Simulation summary

1. A-type La2O3, oxygen self-interstitial paired with an yttrium dopant on a lanthanum site, charge state 0, 6-fold coordinated O site, C1 symmetry: DFT-r2SCAN bond length O-O (at the defect) 1.459 Å, net spin moment 0 μB
2. (101) surface of α-cristobalite SiO2 with a single-silanol density of 4.9 nm⁻², O atom (in C7H9O3Ru; bonded to O and C; one of 2 alike) of the adsorbed product of the step O-Ru(EtCp)* + O3 → O-Ru(EtCpO3)* (earlier: Ru(EtCp)(dmpd) binds at O-H and loses dmpd as Hdmpd; dmpd = 2,4-dimethylpentadienyl), adsorption density 0.61 nm⁻²: r2SCAN+rVV10 (remark: the product may have lower forms) bond length O-O 1.44 Å, bond length O-C 1.44 Å, height above the adsorbate-free surface's top heavy atom 2.2 Å